First-principles data

Calculations on a B–In defect pair (B(Si)–In(Si)) in silicon-I (charge -1, C3v symmetry, local vibrational mode: the only one, 2-fold degenerate) with HSE06 at r2SCAN's lattice yield a vibrational wavenumber in the harmonic approximation using a cell with 64 sites and a single k point of 663 cm⁻¹.
Calculations on a loss peak (mostly the O-H stretch of hydrogen-bonded OH bonded to Si; the lower in wavenumber of 2 such) in the infrared difference spectrum (after less before, reacting groups only, field normal to the surface, 20 cm-1 line width) of the step O-H* + HfCl4 → O-HfCl3* + HCl on amorphous SiO2 with 4.1 OH per nm² (1.5 nm² cell) with r2SCAN+rVV10 (remark: such values missed their lab check in r2SCAN+rVV10; one small patch, and a learned potential made the glass; the product may have lower forms) yield a harmonic frequency of 3514 cm⁻¹.